DFT results

Pb₄SiS₆ in #9 was studied in an optimally tuned hybrid with spin-orbit coupling, where its theoretical band gap equals 2.04 eV.
Ca₃Ta₂O₈ in #88 was studied in G0W0 with spin-orbit coupling, where its theoretical band gap equals 6.52 eV.
CdIn4As4Se in R3m was studied in TASK, where its theoretical band gap equals 0.70 eV.
Ca₂HfO₄ in #61 was studied in HSE, where its theoretical band gap equals 6.07 eV.
Ag₂CdSiSe₂S₂ in #5 was studied in G0W0 with spin-orbit coupling, where its theoretical band gap equals 1.83 eV.
AgAl₃As₂Te₂ in #115 was studied in HSE, where its theoretical band gap equals 1.55 eV.
AuCrSe₂ in #166 was studied in HSE, where its theoretical band gap equals 1.20 eV.
AgCuHgSnTe₄ in #82 was studied in r2SCAN+rVV10 (remark: without spin-orbit coupling), where its theoretical band gap equals 0.00 eV.
α-BeO was studied in r2SCAN+rVV10, where its theoretical band gap equals 8.51 eV. In the lab, it shows a band gap of 10.6 eV.
spinel Dy₂MgS₄ was studied in r²SCAN (remark: 4f levels left out), where its theoretical band gap equals 2.21 eV. In the lab, Dy2MgS4 (monoclinic) shows a band gap of 2.38 eV (single crystal).
Within r²SCAN, Cu₂BeSiTe₄ in #121 is found to have a theoretical band gap of 0.32 eV.
Y₃Ge₂ in #127 was studied in r2SCAN+rVV10, where its theoretical band gap equals 0.00 eV.
Within HSE, CaB₄O₇ in #31 is found to have a theoretical band gap of 8.54 eV.
Within HSE, InAlN₂ in #156 is found to have a theoretical band gap of 2.09 eV. In the lab, Al0.5In0.5N (alloy, wurtzite, P63mc) shows an optical gap of 2.56 eV (film, sputtered on sapphire, degenerate n-type 10^20-10^21 cm-3, Burstein-Moss shifted).
Within r2SCAN+rVV10, TaSb3O8 in Pc is found to have a theoretical band gap of 2.76 eV.
Within HSE, Cd₃(PO₄)₂ in #14 is found to have a theoretical band gap of 4.29 eV.